First-principles data

(0001) face of beta-Si3N4 carrying 6.0 NH2 and 6.0 NH groups per square nanometer, etch step (*N)2SiF2 + PF5(g) → (*N)SiF3 + *N(PF4) (PF5 breaking the Si-N back bond; once the site has reacted with 1 HF; the site also has a dative bond to *NH2), 1.50 nm² surface cell; HSE06-D3(BJ)//r2SCAN+rVV10; theoretical gap of the thin slab with its surface states (before the step): 4.40 eV; highest occupied level of the slab (before the step, relative to vacuum): -5.19 eV; lowest unoccupied level of the slab (before the step, relative to vacuum): -0.79 eV; theoretical gap of the thin slab with its surface states (after the step, with any gaseous product gone): 4.75 eV; highest occupied level of the slab (after the step, with any gaseous product gone, relative to vacuum): -5.77 eV; lowest unoccupied level of the slab (after the step, with any gaseous product gone, relative to vacuum): -1.01 eV
C2H6 adsorbed on a free monolayer of WS2, coverage 0.72 per nm², intact; HSE06-D3//r2SCAN+rVV10 (remark: not checked against measurements); adsorption energy (negative if bound): -0.29 eV
a-GaZnO (Ga:Zn = 1:2), Zn atom (neighbours O at 1.85, 1.90 and 1.95 Å; nearest metal Zn at 2.87 Å; 2.6 Å from the defect) at an O vacancy (charge +2; the missing O was bonded to 2 Ga and 2 Zn; nearest metals Zn at 2.1 Å, Ga at 2.2 Å, Ga at 2.5 Å, Zn at 2.6 Å and Zn at 3.1 Å); r2SCAN (remark: not checked against measurements; a learned potential made the glass; includes a lasting rearrangement of the glass; without the cell's charged background, about 0.2 eV higher per unit of positive charge; with the core hole its sign may differ); initial-state Zn 1s binding-energy shift (relative to its element's mean in the defect-free film): 0.81 eV; initial-state Zn 1s binding-energy shift (relative to the same atom without the defect): 0.75 eV
Ru impurity at the fcc Ir Σ9 (114)[1-10] symmetric tilt GB, substitutional at Ir site, 3.19 solute atoms/nm²; PBEsol with spin–orbit coupling + Landauer transport (remark: the same calculation in r2SCAN missed its lab check on pure metals' clean boundaries; a lower structure may exist; the solute hardly binds there; the solute's site lies off the boundary plane; may not be converged); specific resistance added to the clean boundary's: 0.013 fΩ m²; specific resistance: 0.598 fΩ m²; mean electron reflection probability: 53.8 %; Landauer conductance per area: 0.9003 ×10¹⁵ S/m²
wurtzite AlN, defect pair of B at the Al position and B at the Al position, q = -1, S = 1/2, approximately C1 symmetry; PBEsol on HSE06 geometries (remark: this charge is never the stable one); net spin on all the Al atoms: 0.31 electrons; net spin on all the B atoms: 0.42 electrons; net spin on all the N atoms: 0.28 electrons
fluorinated (111)-oriented slab of bixbyite In2O3 with 3.4 × 10¹⁴ fluorine atoms per cm², ligand transfer F* + Al(CH3)3 → CH3* + AlF(CH3)2, which hands CH3 to a top In atom (originally bonded to 3 O and 3 F; already with 2 CH3 in place of as many F; already 2.7 Å from its original site), 1.78 nm² surface cell; r2SCAN+rVV10; C-In distance at the transition state (a bond that the reaction forms): 2.18 Å; Al-F distance at the transition state (a bond that the reaction forms): 2.78 Å; Al-C distance at the transition state (a bond that the reaction breaks): 3.00 Å; F-In distance at the transition state (a bond that the reaction breaks): 2.24 Å; lower bound on the transition state's imaginary frequency: 95 cm-1
bare TiN(100), N atom (bonded to 2 C and Hf, and to Ti of the surface; N-C 1.46 to 1.47 Å, N-Hf 2.29 Å, N-surface Ti 2.28 Å; one of 2 alike) of intact adsorbed HfCp(NMe2)3, coverage 0.86 per nm²; r2SCAN ΔSCF on r2SCAN+rVV10 geometries (remark: not checked against measurements; the hole is probably overscreened in this small cell); core-level N 1s binding-energy shift (relative to N bonded to 2 C and Hf in gaseous HfCp(NMe2)3, a mean over 3 such atoms, after adding the adsorbate-free surface's work function): -1.00 eV; final-state (screening) part of the N 1s shift (relative to N bonded to 2 C and Hf in gaseous HfCp(NMe2)3, a mean over 3 such atoms, after adding the adsorbate-free surface's work function): -1.90 eV
the gas-phase ligand exchange MoBr4 + SiH2Cl2 → MoHBr3 + SiHBrCl2; CCSD(T)//ωB97X-D3(BJ) (remark: not checked against measurements); reaction enthalpy at 298 K: 31.1 kJ/mol
c-Si, defect pair of substitutional Au and interstitial vanadium, charge +2, spin 1, about C2v symmetry, nucleus: V with 9 Si at 2.45 to 2.77 Å and 1 Au at 2.75 Å, part of the defect and with the most spin; HSE06 (remark: transition-metal guests' couplings missed their lab check; the orbital term is left out, and may be large); isotropic ⁵¹V hyperfine coupling a: -86.0 MHz; axial ⁵¹V hyperfine coupling b (A∥ = a + 2b): 9.97 MHz
aqueous conversion of [Ge(C3H2O4)(H2O)] (trigonal pyramidal, singlet, ligand bound by 2 carboxyl O) to [Ge(C3H2O4)(H2O)2] (seesaw, singlet, ligand bound by 2 carboxyl O), balanced by liquid water; ligand, in any protonation state: malonate; LC-ωPBE-D3(BJ)/SMD//B3LYP-D4 with no outer waters (remark: not checked against measurements); standard Gibbs energy change at 25 °C: 13.2 kJ/mol
InN [P63mc], wurtzite structure, in tension along [2-1-10], other stresses relaxed; r2SCAN; distance between the In-N neighbours that the load stretches most (at 0% tensile strain): 2.161 Å; distance between the In-N neighbours that the load stretches most (at 1% tensile strain): 2.165 Å; distance between the In-N neighbours that the load stretches most (at 2.5% tensile strain): 2.172 Å; distance between the In-N neighbours that the load stretches most (at 5% tensile strain): 2.184 Å; distance between the In-N neighbours that the load stretches most (at 7.5% tensile strain): 2.198 Å; distance between the In-N neighbours that the load stretches most (at 10% tensile strain): 2.213 Å
ZrHfO4 [Pc, monoclinic], defect pair of Mg at the Hf position and interstitial H, spin-polarized, total moment 1 μB at charge state 0 and 0 μB at charge state -1, not the lowest-energy structure but a metastable one at charge state -1; HISS (remark: one charge is never the lowest (negative U); the host also self-traps holes; such barriers missed their lab check, and real ones can be far lower); classical capture barrier from the configuration-coordinate curves (hole capture at charge -1): 0.00 eV; Marcus capture barrier (hole capture at charge -1): 0.00 eV